Calculated properties

HSE06 gives P occupying a lattice site of Si with additional H near the interface between a film of Si2N2O and its Si(001) substrate (depth in Si = 3.5 Å, relative to interface 1) (remark: one site in one model; shallow levels aren't counted) a thermodynamically stable charge state with the Fermi level at the Si valence band maximum of 2 e and a defect charge state with the Fermi level at the Si conduction band edge of 1 e.

HSE06 predicts that a Si dangling bond (backed by three Si, a centre of the Pb family) near the interface of HfO2/SiO2 on Si(110) (0.6 Å into the Si from interface 4, the lower (110) face of Si against SiO2) (remark: one site in one model; shallow levels aren't counted) has a thermodynamically stable charge state with the Fermi level at the Si valence band maximum of 1 e and a defect charge state with the Fermi level at the Si conduction band edge of -1 e.

TASK gives a Si dangling bond (backed by three Si, a centre of the Pb family) with added O near the interface of Si4O5N2/Si(001) (depth in Si = 0.9 Å, relative to interface 1) (remark: one site in one model; shallow levels aren't counted; a lower structure may be missing; the passivant also bonds to other atoms; its rebonding leaves an atom further out short of a bond) a thermodynamically stable charge state with the Fermi level at the Si valence band maximum of 0.00 e and a defect charge state with the Fermi level at the Si conduction band edge of -1 e.

HSE06 predicts that an O vacancy with extra H near the Si(001)/SiO2 interface, model 3 (depth in Si = 0.3 Å, relative to interface 1) (remark: one site in one model; shallow levels aren't counted) has a thermodynamically stable charge state with the Fermi level at the Si valence band maximum of 1 e and a defect charge state with the Fermi level at the Si conduction band edge of -1 e.

HISS predicts that an O vacancy complexed with NH near the HfO2-Si(001) interface (d = 0.3 Å from interface 1 (upper Si(001)/a-HfO2 interface) into amorphous HfO2) (remark: one site in one model; shallow levels aren't counted; the passivant doesn't stay bonded at the defect; includes a wider rearrangement of the stack; its depth differs with its charge) has a thermodynamically stable charge state with the Fermi level at the Si valence band maximum of 2 e and a defect charge state with the Fermi level at the Si conduction band edge of 0.00 e.